Calculated properties

With r²SCAN, we obtain for RbLiWO₄ (rubidium lithium tungsten oxide) in I-4, tetragonal a net magnetization of 0.0 Bohr magnetons per atom. With r²SCAN, we obtain for MgGa₂ intermetallic in P-62m, hexagonal a net magnetization of 0.0 Bohr magnetons per atom. Calculations on MgIn2S4 in P-3m1 with r²SCAN yield a net magnetization of 0.0 Bohr magnetons per atom. With r²SCAN, we obtain for RuOs₃AlSi₃ (ruthenium osmium aluminum silicide) in R3, rhombohedral a net magnetization of 0.0 Bohr magnetons per atom. Calculations on Cs₂CrSnCl₆ (cesium chromium tin chloride) in I4/mmm, tetragonal with r2SCAN+rVV10 (remark: the magnetic order is undecided) yield a net magnetization of 0.4 Bohr magnetons per atom. Calculations on LuHf2Rh2Sb3 in Imm2 with r²SCAN yield a net magnetization of 0.0 Bohr magnetons per atom. Calculations on MoSeS in P63mc with HSE06+D3 yield a net magnetization of 0.0 Bohr magnetons per atom. Calculations on Sc(SO4)Cl in Pnma with r2SCAN+rVV10 yield a net magnetization of 0.0 Bohr magnetons per atom. With r²SCAN, we obtain for Nb₄CoBe intermetallic in F-43m, cubic a net magnetization of 0.2 Bohr magnetons per atom. With r²SCAN, we obtain for ScRhH₄ (scandium rhodium hydride) in P4/mmm, tetragonal a net magnetization of 0.0 Bohr magnetons per atom. Calculations on V₄SiSb₂ in I4/mcm, tetragonal with r2SCAN+rVV10 yield a net magnetization of 0.0 Bohr magnetons per atom. Calculations on Ca₂Hg₂Po in P-3m1, trigonal with r²SCAN yield a net magnetization of 0.0 Bohr magnetons per atom.